Calculated properties

Meep, on r2SCAN run on ordered Ta₀.₅Nb₀.₅N in #187 finished: contrast of the mask's dense lines = 98.8 %, mask's difference in best focus between two pitches = 7.9 nm